Calculated properties

GFN1-xTB (tight binding) gives S8SnWZr2 [P3m1] (remark: doubtful: it relaxed to a cell whose proportions differ from the given one's by over 8%) a lowest optical phonon at the zone centre (negative if imaginary) of 14.87 cm⁻¹.